originally adsorbate-free amorphous InGaZnO4 following oxygen-to-bromine exchange (3.4 O removed per nm², 2 Br added per O removed) (1.16 nm² surface cell) was studied in r2SCAN+rVV10 (remark: a rebuilt layer, which a real surface needn't reach; from a provisional projection; one patch of a glass that a learned potential made), where its ⟨ICOHP⟩ of intact In–O back bonds, before modification, surface In sites taking up 3 added Br equals -3.42 eV and its mean ICOHP per intact In–O back bond in the modified surface, surface In carrying 3 added Br equals -3.51 eV.
Within ωB97X-D3(BJ), gaseous Fe(CO)2(NO)⁻ (singlet, anion of: dicarbonyl(nitrosyl)iron) (remark: a ground state's spin is unsure) is found to have a Fe–C distance (center to ligand) of 1.801 Å, a d(Fe–N) of 1.755 Å, a C–Fe–C interatomic angle of 96 deg and a C–Fe–N valence angle of 132 deg.
Within transition-state theory on HSE06-D3(BJ)//r2SCAN+rVV10, the reaction N-H* + Si2Cl6 → N-Si(SiCl3)Cl2* + HCl on amorphous Si3N4 with 4.3 NH2 and 4.3 NH per nm² (1.16 nm² cell, gas at 10 Pa) (remark: r2SCAN+rVV10 missed its lab check on sticking probabilities; its edge-sharing tetrahedra may be unusually reactive; one patch of a glass that a learned potential made; the adsorbed by-product has given its proton to another atom; the slab has a lower form) is found to have a decadic logarithm of the reverse reaction rate constant, k in s⁻¹, at 250 °C of 5.9.
Within r2SCAN, a Ga atom (bonded to 4 O; 3.05 Å from the defect) at interstitial H (charge -1; as H on metal; nearest metals In at 1.7 Å, Ga at 1.9 Å, Zn at 2.9 Å, Ga at 3.0 Å and Ga at 3.2 Å) in a-InGaZnO (In:Ga:Zn = 3:1:2) (remark: such values missed their lab check; a learned potential made the glass; usually not the lowest form at this charge) is found to have a gallium-71 quadrupolar coupling C_Q of 13.4 MHz and an EFG asymmetry parameter η of 0.46.
the second transition state in the aqueous cleavage of the Si-H bond of SiH-H on an edge of a ten-atom cage cut from silicon and capped with H, as on a (100) face (a cluster model of silicon) by HF2⁻ (3 further explicit waters, etchant at 1 mol/L, associative path; at this point: Si-H breaks and H transfer) was studied in ωB97M-V/SMD//B3LYP-D4, where its WBI(Si–H_leaving) equals 0.30, its intrinsic atomic orbital (IAO) charge on the Si center equals 0.62 e and its net atomic charge of the leaving H from IAO population analysis equals -0.26 e.
Within HSE06-D3//r2SCAN+rVV10, clean MgO(100) with adsorbed BF3 (intact molecule, surface coverage 0.71 nm^-2) (remark: not checked against measurements) is found to have an adsorption energy, defined as E(adsorbate/surface) − E(surface) − E(free adsorbate) of -2.29 eV.
Within rev-vdW-DF2, single Cs atom on freestanding pristine monolayer TaS2 in the 1H phase (adatom at its adsorption site, supercell with 48 sheet atoms) is found to have a vacuum level on the atom's side minus Fermi level of 4.31 eV.
Cleavage along a (0001) plane decorated with H interstitials in Co [P63/mmc] (Γ_H = 6.37 nm⁻² (1 per 3 primitive 2D cells), cell charge q = 0, cut between atomic planes spaced by 1.98 Å, post-cleavage state with H on the geometry-optimized surface) was studied in PBEsol, where its workfunction (of the face with H) equals 5.1 eV.
Within rev-vdW-DF2//r2SCAN+rVV10, pentakis(dimethylamido)tantalum adsorbed on a full inhibitor layer of acetylacetone (enol) (bound by Hacac → C5H7O2* + ½ H2; 2.7 per nm²), less one molecule per cell, on bare W(110) surface (1.48 nm² supercell) (remark: not checked against measurements) is found to have a molecular adsorption energy, E(surface + molecule) − E(surface) − E(molecule) of -0.90 eV.
Within LC-ωPBE-D3(BJ)/SMD//B3LYP-D4 with no outer waters and a literature proton hydration energy, the dissociation of aqueous [Pb(C3H4N2)(H2O)3]²⁺ into [Pb(C3H4N2)(OH)(H2O)2]⁺ and H⁺ (ligand, in any protonation state: imidazole) (remark: the same calculation in ωB97M-V/SMD missed its lab check; the method's mean absolute error on like measurements is 4.1 log units) is found to have a pK_a at 25 °C of 8.8.
Within r2SCAN on r2SCAN+rVV10 geometries, Al in place of Hf at the 180° domain wall on (010) in polar orthorhombic (Pca21) Hf0.5Zr0.5O2 (with the tetragonal pattern kept and the polar layers in register, cations ordered in planes that alternate along c, at -2% biaxial strain across the polar axis, charge -1, defect at (0, 0, 0) of the non-polar parent's cell, one defect per 53 Å² of wall, wall moving with oxygen staying in its cation tetrahedron) (remark: not checked against measurements; the periodic cell distorts the wall's potential step; a lower state, in which the wall leaves or distant rows reverse, isn't counted; corrected for a drift in the clean cell's energy; uncorrected for its images' field, which can attract the wall) is found to have an Eb (wall step through the defect, easier direction) of 0.085 eV and a barrier to the wall stepping through the defect in the less favorable direction of 0.293 eV.
Within HSE06 (partly with r2SCAN force constants) + T-matrix and Boltzmann transport, the point defect O_i in diamond (C) (neutral charge state) (remark: the same calculation in r2SCAN missed its lab check; from a small supercell, whose images affect the defect strongly) is found to have a defect concentration giving ΔκL/κL,0 = −10% at 300 K of 4.3e+18 per cm³ and a defect concentration giving ΔκL/κL,0 = −50% at 300 K of 6.2e+19 per cm³.